First-principles data

Within RPBE-D3//r²SCAN+rVV10, aniline adsorbed on Ge(100)-(2×1), with one Cl on each dimer atom (molecular adsorption, coverage 0.78 nm⁻²) (remark: not checked against measurements) is found to have an adsorption energy E_ads (negative = exothermic) of -0.25 eV.
SiMe2(NMe2)2 adsorbed on β-Si3N4(0001) with 6.0 OH and 6.0 NH per nm² (coverage 0.67 per nm², intact) was studied in RPBE-D3//r²SCAN+rVV10 (remark: not checked against measurements; the surface is metastable, as it has a lower form), where its adsorption energy E_ads (negative = exothermic) equals -0.93 eV.
Within RPBE-D3//r²SCAN+rVV10, dicobalt hexacarbonyl tert-butylacetylene adsorbed on α-cristobalite SiO2(101) with 2.4 OSiMe3 and 2.4 OH per nm² (molecular adsorption, coverage 0.61 nm⁻²) (remark: not checked against measurements; one of several forms of this termination) is found to have an adsorption energy E_ads (negative = exothermic) of -0.61 eV.
Within RPBE//rev-vdW-DF2, N2O on Ru(0001) precovered with 1.3 ethylbenzene molecules per nm² (1.59 nm² cell, PhEt: ethylbenzene) (remark: the same calculation in rev-vdW-DF2 missed its lab check on clean surfaces) is found to have an E_ads (negative if bound) of -0.35 eV.